Simulation summary

[HSE06 hybrid DFT] ferroelectric lithium tantalate, copper in an interstitial position (remark: the guest may have taken a host atom's site; this charge state isn't settled): Cu–O nearest-neighbour bond length for charge +5 = 1.97 Å, Cu–O nearest-neighbour bond length for charge +3 = 1.99 Å, Cu–O nearest-neighbour bond length for charge +2 = 1.98 Å, Cu–O nearest-neighbour bond length for charge +1 = 2.00 Å